Computed values

At the r2SCAN-D4//ωB97X-D3(BJ) level, the gas-phase dissociative electron attachment e⁻ + Cu(allyl) → Cu + allyl⁻ (remark: not checked against measurements) shows a 0 K thermochemical limit for the reaction of 1.45 eV. At the r2SCAN+rVV10//rev-vdW-DF2 level, HN(CH3)2(ads) on Rh(111) (remark: the same calculation in rev-vdW-DF2 missed its lab check; the slab's lower magnetic state isn't used) shows an adsorption energy, with more negative values meaning stronger binding of -1.61 eV and an energy of formation from CH4(g), NH3(g) and H2(g) of 0.50 eV.